Computed values

Formula, Space group, Case, Functional, Remark, Residual electrical resistivity [μΩ·cm], Residual electrical resistivity normalized by defect concentration [μΩ cm per % of sites]
copper, Fm-3m, "random distribution of S on the Cu sublattice, 2.9 per 100 lattice sites, atoms at rest, averaged over directions", r²SCAN + Kubo-Greenwood on PBEsol geometries, -, 22.2, 7.7
IrAl, Pm-3m, "randomly placed Cl atoms on Ir sites, 11.8 per 100 lattice sites, or 24% of the Ir sites, atoms at rest, averaged over directions", r²SCAN + Kubo-Greenwood on PBEsol geometries, "spin-orbit coupling, which is left out, would probably raise it; the lattice partly rebuilt itself on relaxing; a cell changed shape, which a film might not allow; not fully relaxed", 294, 25